Task: estimate the GGA-PBEsol result for a FePd(10-10) slab (R-3m) (3.9 Å slab).
Answer: surface energy per unit area 2.0 J/m2

Q: What does SevenNet-l3i5 (machine-learned potential) give for the (100) surface of Ru2NiSi6 (Immm) (3.9 Å film)?
A: The surface energy per unit area is 1.5 J/m2.

Task: estimate the GGA-PBEsol result for a wurtzite CdSe(10-10) slab (P6_3mc) (11.2 Å slab).
Answer: surface energy per unit area 0.3 J/m2

Task: estimate the r²SCAN result for a PbSnSeTe(11-20) slab (R3m) (6.6 Å slab).
Answer: surface energy per unit area 0.4 J/m2

Q: What does GGA-PBE give for a 3C-GaP(110) slab (3.8 Å slab)?
A: The surface energy per unit area is 0.6 J/m2.
Measurements on it find a surface energy of 1.5 J/m² (single crystal, (110) face, indentation bend fracture).

Task: estimate the r2SCAN+D4 result for a NaHS(100) slab (P2_1/m) (11.3 Å slab) (remark: doubtful: it includes the strain energy of another functional's geometry).
Answer: surface energy per unit area 0.4 J/m2

Task: estimate the MACE-MPA-0 (machine-learned potential) result for a rutile VO2(100) slab (11.4 Å slab).
Answer: surface energy per unit area 0.8 J/m2

Task: estimate the GGA-PBE result for a MgGeO3(001) slab (C2/m) (5.7 Å slab).
Answer: surface energy per unit area 0.9 J/m2

Task: estimate the GGA-PBE result for a cubic PdSe2(100) slab (6.2 Å slab).
Answer: surface energy per unit area 0.2 J/m2

Q: What does PW91 give for the (11-20) surface of In2AlP2As (P3m1) (10.4 Å film) (remark: doubtful: it includes the strain energy of another functional's geometry)?
A: The surface energy per unit area is 0.7 J/m2.

Task: estimate the PET-OMAD-S (machine-learned potential) result for an alpha-Pt2Si(100) slab (3.9 Å slab) (remark: doubtful).
Answer: surface energy per unit area 1.7 J/m2

Task: estimate the PET-MAD-S 1.6 (machine-learned potential) result for an ordered In0.8Al0.2P(11-20) slab (R3m) (4.1 Å slab).
Answer: surface energy per unit area 0.6 J/m2